First-principles data

rev-vdW-DF2 gives the reaction CH3NCH* → CH3N* + CH* on Si-terminated C49-TiSi2(021) (axes a < c < b) a C-N bond length in the transition state (breaking bond) of 2.02 angstrom, an abs(ν_imag) at the TS, rigid slab of 346 1/cm, a net QTAIM charge on the adsorbate in the transition state of -2.01 e and a ΔE_ZPE‡ for the forward reaction of -0.09 eV. r2SCAN+rVV10 gives an Ag adatom on Pd(111) (remark: this method missed its lab check on metal adatoms; the slab's magnetism may be an artefact) an adatom binding energy relative to the free atom (negative = bound) of -2.821 eV. r2SCAN meta-GGA predicts that polar orthorhombic (Pca21) Hf0.5Zr0.5O2 with Sr on 6.25% of the cation sites and compensating vacancies on 3.12% of the O sites (relaxed lattice parameters and positions (zero stress), one Hf15Zr15Sr2O62 SQS, no configurational averaging) (remark: not checked against measurements) has an a-axis lattice constant of 5.290 angstrom, a b-axis lattice constant of 5.058 angstrom and a c of 5.128 angstrom. harmonic transition-state theory on rev-vdW-DF2 gives Ta–Br bond cleavage in adsorbed TaBr, leaving Ta* and Br*, on TaSi2(10-12) with Si termination (remark: this method missed its lab check on barriers) a log10 of the forward rate constant in s⁻¹ at 200 °C of -2.7, a log10 of the forward rate constant in s⁻¹ at 300 °C of 0.0, a log10 of the forward rate constant in s⁻¹ at 400 °C of 1.8 and a lg(k_rev/s⁻¹) at 300 °C, site-normalised, unit coverages of 10.6. a collision-limit estimate on PBE0-D3(BJ) gives the gas-phase reaction Co(C2H4)(CO)2(NO) → Co(C2H4)(CO)(NO) + CO (remark: not checked against measurements; the functionals disagree widely) an upper bound on log10(k∞/s⁻¹) at 200 °C of 6.8, an upper bound on log10(k∞/s⁻¹) at 300 °C of 8.7 and an upper bound on log10(k∞/s⁻¹) at 400 °C of 10.1. transition-state theory on optB88-vdW//r2SCAN+rVV10 predicts that the reaction [C2H3O2]* + AlMe2(OiPr) → Me* + [C2H3O2]AlMe(OiPr)* (AlMe2(OiPr) = isopropoxodimethylaluminium) at a full inhibitor layer of acetic acid (bound by AcOH → C2H3O2* + ½ H2; 7.6 per nm²), less one molecule per cell, on bare ruthenium(0001) (lateral cell area 1.57 nm², under 10 Pa of gas) (remark: not checked against measurements; the product can fall back, so it assumes a further step that takes 1 s; with estimated vibrations) has a log10 of the net turnover frequency in s⁻¹ at 150 °C, neglecting competing reactions of 3.5, a log10 of the net turnover frequency in s⁻¹ at 250 °C, neglecting competing reactions of 1.9 and a log10 of the net turnover frequency in s⁻¹ at 350 °C, neglecting competing reactions of -0.7. RPBE//rev-vdW-DF2 predicts that CH3C(CH2)NC/Ni(111) (remark: the same calculation in rev-vdW-DF2 missed its lab check) has a formation energy relative to CH4(g), NH3(g) and H2(g) of 6.16 eV. HISS gives threefold-coordinated Ge atom bonded to two Ge and one O, close to the GeO2/Ge(001) interface (0.9 Å into the Ge from interface 1, total charge 0, reaction: Ge-H + H′2 → Ge-H′ + HH′) (remark: one path at one site in one model; an end point may not be fully relaxed; not checked against measurements) an IS energy vs. isolated neutral passivated site + H2(g) of 0.36 eV and an energy of the final state with respect to the neutral passivated site alone and a free H2 molecule of 0.20 eV. ωB97M-V//ωB97X-D3(BJ) predicts that gaseous MoO2Br (name: bromodioxomolybdenum) (remark: not checked against measurements; spin-contaminated) has a vertical electron affinity EA_v of 2.28 eV. HSE06 ΔSCF on r2SCAN geometries predicts that an O atom (neighbours Ga at 1.81 Å (which has 4 O), Ga at 1.87 Å (4 O), Zn at 1.99 Å (4 O); 3.89 Å from the defect) at interstitial H (charge -1; as H on metal; nearest metals Zn at 1.6 Å, Zn at 1.7 Å, Zn at 2.9 Å, Ga at 3.2 Å and In at 3.5 Å) in amorphous phase of In-Ga-Zn-O with 1:1:4 cation stoichiometry (remark: not checked against measurements; a learned potential made the glass; usually not the lowest form at this charge; includes a lasting rearrangement of the glass; without the cell's charged background, about 0.2 eV higher per unit of positive charge) has an O 1s core-level binding energy shift relative to the O average in the defect-free film of 0.86 eV. HSE06 on r2SCAN geometries gives the (111) nanotwin three interplanar spacings thick in cadmium sulfide in F-43m (interface pair recurring every 51 Å) (remark: not checked against measurements; a shift away from the gap comes only from the repetition) a calculated BGN of -0.005 eV, a ΔE_VBM (E_VBM minus that of the perfect crystal) of 0.005 eV and a conduction-band-edge shift with respect to the defect-free crystal, ΔE_CBM of 0.010 eV. B2GP-PLYP-D3(BJ)//ωB97X-D3(BJ) predicts that the gas-phase dissociative electron attachment e⁻ + Mo(tBu)F5 → MoF5⁻ + tBu (remark: not checked against measurements) has a thermochemical reaction threshold ΔE(0 K) of -2.17 eV. HSE06 (relaxed in HSE06) gives substitutional N on the O site in amorphous In-Zn-O (In:Zn = 5:1) (on a host O site, original nearest neighbours Zn (1.97 Å), Zn (2.01 Å), In (2.16 Å) and In (2.18 Å)) (remark: a learned potential made the glass; not checked against measurements, and a related check on crystals missed; one site in one model) a donor ionization energy (0/1+) of 0.11 eV, an acceptor level (1−/0) below E_c of 0.57 eV, a transition level (1−/1+) above E_v of 1.51 eV, a donor level (0/1+) above E_v of 1.74 eV and an acceptor ionization energy (1−/0) of 1.29 eV. ωB97X-D3(BJ) predicts that gaseous NEtMe2 (name: ethyldimethylamine) has a shortest C–H bond length of 1.099 angstrom, a max. C-H bond distance of 1.115 angstrom, a length of the C-C bond of 1.524 angstrom, a shortest C–N bond length of 1.453 angstrom and a max. C-N bond distance of 1.460 angstrom. r2SCAN+rVV10 gives tricarbonyl(trimethylenemethane)ruthenium adsorbed on a full inhibitor layer of methanethiol (bound by MeSH → CH3S* + ½ H2; 6.1 per nm²), less one molecule per cell, on bare Cu(111) (1.48 nm² cell) (remark: not checked against measurements) a ΔE_ads for the molecularly adsorbed state (negative = stable) of -0.82 eV. HSE06 hybrid DFT gives a vacancy of Ga in beta-Ga2O3 in C2/m (charge 0, spin 1/2, on the Ga site with 4 O at a mean 1.84 Å, about C1 symmetry, nucleus: O with 3 Ga at 1.84 to 1.92 Å, 2.56 Å from the atom with the most spin) (remark: this charge is never the stable one) a principal component of A(¹⁷O) with the smallest absolute value of -2.15 MHz, an oxygen-17 hyperfine interaction tensor eigenvalue with the middle absolute value of -2.28 MHz, a largest-magnitude principal value of the ¹⁷O hyperfine tensor of -10.4 MHz and a core spin-polarisation contribution to A_iso(¹⁷O) of 1.74 MHz. LC-ωPBE-D3(BJ)/SMD//B3LYP-D4 predicts that the aqueous cleavage of the Ge-Cl bond of Ge(OH)3-Cl by HF with H3O⁺ (reactants plus 3 explicit H2O, preformed etchant complex conc. 1 M, associative mechanism) (remark: this method missed its lab check) has a ΔG of the reactant complex vs. separated reactants (25 °C) of 28.3 kJ/mol, a ΔG at 25 °C from the separated reactants to the first transition state (Ge–F bond formation with hydrogen transfer) of 33.6 kJ/mol, a ΔG(INT) vs. separated reactants (adduct, 25 °C) of 28.5 kJ/mol, a Gibbs energy of the Ge–Cl cleavage transition state (TS2) at 25 °C measured from the reactants at infinite separation of 53.3 kJ/mol and a G_rel of the product complex (25 °C, reference: infinitely separated reactants) of 48.7 kJ/mol. r2SCAN with HSE06 band edges + a polaron self-interaction correction predicts that a potassium-for-silicon substitution in beta-silicon nitride (remark: an unsure finite-size correction; such peaks were too low in GaN) has a peak emission energy E_em for electron capture at charge -2 (if radiative) of 1.85 eV. ωB97X-D3(BJ) predicts that gaseous InMe3(PH3)⁺ (doublet, cation of: trimethyl(phosphine)indium) has a highest methyl ligand spin population (Hirshfeld) of 0.79 and a Hirshfeld spin population on the PH₃ ligand of 0.01. CCSD(T)//ωB97X-D3(BJ) predicts that the gas-phase dissociative ionization e⁻ + ZrEtCl3 → ZrEtCl2⁺ + Cl + 2 e⁻ (remark: not checked against measurements) has a thermochemical reaction threshold ΔE(0 K) of 11.89 eV. DD-PBE0 on HSE06 geometries predicts that hydrogen at an interstitial site in wurtzite aluminum nitride (charge 0, spin 1/2, about C3v symmetry, nucleus: Al with 4 N at 1.89 Å, 3.8 Å from the atom with the most spin, mean of 3 alike) (remark: this charge is never the stable one; the isotropic part lacks core polarization) has a ²⁷Al isotropic hyperfine coupling constant of 3.10 MHz and a ²⁷Al anisotropic hyperfine constant b (A∥ = a + 2b) of 0.59 MHz. r2SCAN+rVV10 gives a vacuum-separated ZrO2 (100) slab containing 6 cation planes and constructed from the nonpolar orthorhombic structure (space group Pbcn) (indices for (a, b, c) = (5.0, 5.6, 5.2) Å, 1 H2O(ads) per 29 Å² on each side) (remark: this method missed its lab check; the Pbcn crystal isn't quite a minimum) a surface formation energy (mean of both faces, relative to the crystal and free H2O at 0 K) of 0.96 J/m2 and a binding energy per adsorbed H2O relative to the pristine film (negative for favorable binding) of -2.381 eV. r2SCAN meta-GGA gives low-density a-InGaZnO4 (4.75 g/cm³) with interstitial O (at a site where it rests at charge 0 as a peroxide ion, with O bonded to Ga at 1.94 Å, Zn at 2.21 Å, and O bonded to Ga at 2.05 Å, In at 2.21 Å) (remark: a learned potential made the glass; not checked against measurements, and a related check on crystals missed; a single hole may be bound too weakly; one site in one model; includes a lasting rearrangement of the glass) an effective correlation energy U of -0.04 eV. ωB97M-V/SMD//B3LYP-D4 with no outer waters gives [Bi(C2H5NO2)(OH)(H2O)3]²⁺ dissolved in water (distorted pentagonal pyramidal, singlet, ligand bound by 2 carboxyl O, protonated at amine N; ligand, in any protonation state: glycinate) a smallest Wiberg index between bismuth and a coordinated carboxyl oxygen of 0.21, a highest WBI among the bonds from Bi to the ligand's carboxyl O atoms of 0.26, a Bi-OH bond order (Wiberg) of 0.74, a lowest Bi–OH2 Wiberg bond index of 0.23 and a max Wiberg BO for Bi–aqua bonds of 0.24.